HSE06 gives a Li$_{\mathrm{C}}$ center in cubic carbon in Fd$\bar{3}$m (charge 0, spin 3/2, about C3v symmetry, nucleus: Li with 4 C at 1.74 to 1.78 Å, part of the defect, 1.74 Å from the atom with the most spin) a principal ⁷Li hyperfine value (smallest in size) of -3.48 MHz, a principal ⁷Li hyperfine value (middle in size) of -5.36 MHz and a principal ⁷Li hyperfine value (largest in size) of -5.36 MHz.